Compound  System  Method  Remark  NQCC C_Q for ¹⁷O [MHz]
amorphous InGaZnO4 of low density (5.24 g/cm³)  O atom (bonded to 2 Ga and 1 Zn at 1.80 to 1.95 Å), defect-free, quenched sample 3  HSE06 on r2SCAN geometries  such values missed their lab check; a learned potential made the glass  5.28